crystal; system; functional; remark; highest harmonic wavenumber of the defect's atoms, with the host held [cm-1]; Bader charge of that Cl [e]
Cl_i defect in amorphous In-Ga oxide, cation ratio In:Ga = 3:1; charge -1, as a chloride ion, with Cl bonded to In at 2.63 Å, In at 2.63 Å, In at 2.75 Å, In at 2.85 Å; r2SCAN; a learned potential made the glass; 242; -0.67
one Cl atom replacing one O atom in amorphous In-Ga-Zn oxide (In:Ga:Zn atomic ratio 2:1:2); charge +1, as a chloride ion, with Cl bonded to In at 2.54 Å, In at 2.55 Å, In at 2.63 Å; r2SCAN; a learned potential made the glass; 279; -0.62
Cl-doped amorphous In-Ga-O (one Cl_O, In:Ga = 1:5); charge -1, as a chloride ion, with two electrons trapped near it, with Cl bonded to Ga at 2.14 Å, Ga at 2.52 Å; r2SCAN; a learned potential made the glass; 377; -0.61